Computed values

formula  symmetry  theory  net magnetization [μB/atom]
tetragonal Ti2FeCo  P4/mmm  r2SCAN meta-GGA  0.2
tetragonal CaFeIrGe2  I-4m2  r2SCAN meta-GGA  0.0
orthorhombic ScCrIr2Sb2  Pmn21  r2SCAN meta-GGA  0.0
monoclinic CuIrAsO6  C2/c  r²SCAN+U  0.0
Ti4Ta3  P21/m  r2SCAN meta-GGA  0.0
triclinic Li3Co(BO3)2  P-1  r²SCAN+U  0.0
orthorhombic ordered TiI0.5Cl1.5  Pmn21  r²SCAN+U+rVV10  0.0
monoclinic RbBeAmF6  P21/m  r2SCAN meta-GGA  0.0